[rev-vdW-DF2] MoO2(acac)2 adsorbed on Mo(321) precovered with 5.4 CH3 per nm², 1.67 nm² cell, acac: acetylacetonate (remark: this method missed its lab check on clean surfaces; the layer rearranges into a higher form than its reference, and a lower one may exist; the search may have missed a lower arrangement of the layer): adsorption energy (negative if bound) = -4.81 eV
[RPBE//rev-vdW-DF2] Si2Cl6 on the Si-terminated CoSi2(111) surface bearing 3.4 acetylacetonate ligands per nm², 1.49 nm² cell, acac: acetylacetonate (remark: the same calculation in rev-vdW-DF2 missed its lab check on clean surfaces; the surface itself rearranges; the layer rearranges into a lower form than its reference; the layer has a lower arrangement that the search missed): adsorption energy (negative if bound) = 0.26 eV